Formula & Theory & 298 K reaction enthalpy [kJ mol⁻¹] \\
\hline
gas-phase insertion Si(CH3)3(N(CH3)2) + GeH2 → CH3GeH2Si(CH3)2N(CH3)CH3 & PBE0-D3(BJ)//ωB97X-D3(BJ) & -166.6 \\